DFT results

Formula & Symmetry & System & Theory & Remark & Result & experiment \\
\hline
B2 ZrCu & - & - & DFT (PBEsol) & - & density of states within about 0.2 eV of the Fermi level 1.365 states/eV per atom; mean Fermi velocity 2.975 10⁵ m/s & - \\
CuAu-I ordered InGaAs2 & P-4m2 & - & PET-MAD-S 1.6+D3(BJ) (machine-learned potential) & - & bulk modulus 60 GPa & - \\
SnGeS2Se2 & Pm & +2.4% uniaxial deformation along [001], cell otherwise fixed & PBE+D3(BJ) & - & calculated smallest direct gap 0.464 eV & - \\
Ti2WMoAl12 & I4/mmm & at 3 GPa & LAK & - & density of states within about 0.4 eV of the Fermi level 0.230 states/eV per atom & - \\
SnTiSi2O8 & P3 & - & r2SCAN meta-GGA & - & calculated smallest direct gap 4.009 eV & - \\
Mo3WS4Te4 & P3m1 & ε_[11-20] = -1.5%, uniaxial & DFT (PBE) & - & calculated band gap 0.00 eV & - \\
AgInO & Cmme & P = 9 GPa & DFT (PBE) & - & density of states within about 0.2 eV of the Fermi level 0.109 states/eV per atom & - \\
GaAlP2 & Cm & +2.4% uniaxial strain along [010] & PBEsol+D3 & - & mean electron mass 0.33 m_e & - \\
GeSnO4 & Cmmm & ε_[010] = -1.5%, uniaxial & SevenNet-l3i5 (machine-learned potential) & - & energy relative to the unstrained cell 2.829 meV/atom; uniaxial stress, positive in tension -5.578 GPa & - \\
Bi4OSe4Te & Cm & - & r²SCAN+rVV10 & - & mean electron mass 0.29 m_e & - \\
Ta2FeScO8 & Imm2 & - & DFT (PBE) & doubtful & mean electron mass 2.12 m_e & - \\
SnGaScMgN4 & Pm & +3.6% (100) biaxial strain & r2SCAN meta-GGA & - & mean electronic relative permittivity 6.025 & - \\
Rb2Ca2AsSb & P4mm & - & GW (G0W0@PBE) & - & calculated band gap 2.27 eV & - \\
ZnMg6Se7 & R-3m & - & DFT (PBEsol) & - & density 4.540 g/cm³; mean distance to the nearest neighbour 2.706 Å; lattice constant a 3.837 Å; lattice constant c 65.76 Å; mean distance from the Se site to its 6 nearest neighbours 2.713 Å & - \\
CuAu-ordered InAlAs2 & - & +1.2% (001) biaxial strain & DFT (PBE) & - & calculated smallest direct gap 0.687 eV & - \\
Mo3WC4 & Pmm2 & - & rSCAN & doubtful: it includes the strain energy of another functional's geometry & energy of formation -0.23 eV/atom & - \\
Ga2Fe3Mn3 & Amm2 & +1.5% (010) biaxial strain & DFT (PBEsol) & - & net moment 1.21 μB/atom & - \\
Al2PAs & R3m & ε_biax = +3.6% in the (0001) plane, all other strains zero & GFN1-xTB (tight binding) & - & energy relative to the unstrained cell 26.02 meV/atom; mean in-plane stress, positive in tension 4.934 GPa & - \\
GeSn4 & R-3m & ε_[010] = +2.4%, uniaxial & GFN1-xTB (tight binding) & - & energy relative to the unstrained cell 2.894 meV/atom; uniaxial stress, positive in tension 1.129 GPa & - \\
MnCl2 & P-3m1 & - & LDA+U & not the ground state & volume 21.4 Å³/atom & - \\
Co4LuB & P6/mmm & - & r2SCAN meta-GGA & - & calculated band gap 0.00 eV & - \\
Ti2Ba2N3F3 & P-4m2 & - & DFT (PBE) & - & density 5.486 g/cm³; mean distance to the nearest neighbour 2.205 Å; lattice constant a 4.077 Å; lattice constant c 8.549 Å; mean distance from the Ti site to its 6 nearest neighbours 2.087 Å & - \\
Hg6S3Se2Te & P3m1 & - & Stillinger-Weber (force field) & without LO-TO splitting & top optical phonon 338 cm-1 & - \\
high quartz (SiO2) & - & ε_[1-100] = +1.5%, uniaxial & HSE06@PBE & - & calculated band gap 7.42 eV & unstrained SiO2 (phase not stated): band gap 9.0 eV (indirect) \\
Cd2BaCSe & P3m1 & - & PET-MAD-S 1.6+D3(BJ) (machine-learned potential) & - & energy of formation -0.22 eV/atom & - \\
AgNi3Li3O8 & R-3m & +1% (0001) biaxial strain & DFT (PBEsol) & - & net moment 0.19 μB/atom & - \\
Ir4InCuO8 & F-43m & ε_[110] = -1.2%, uniaxial & DFT-LDA & - & calculated band gap 0.00 eV & - \\
Al2ScLaO6 & R32 & - & DFT (PBE) & - & hole mass (harmonic mean over directions) 1.016 m_e & - \\
LaNaAsI & P4/mmm & - & r2SCAN meta-GGA & - & mean electron mass 0.20 m_e & - \\
Mg4S2SeTe & P3m1 & - & DFT-LDA & - & mean electron mass 0.21 m_e & - \\
MoWSe3Te & P3m1 & ε_[11-20] = -0.75%, uniaxial & rev-vdW-DF2 & doubtful & mean electron mass 0.54 m_e & - \\
Cu2Mg3O5 & I4/mmm & - & SevenNet-l3i5 (machine-learned potential) & - & elastic constant C44 84.23 GPa; Poisson's ratio (Hill average) 0.315; longitudinal speed of sound in a polycrystal 7.231 km/s; transverse speed of sound in a polycrystal 3.755 km/s; elastic Debye temperature 589.4 K & - \\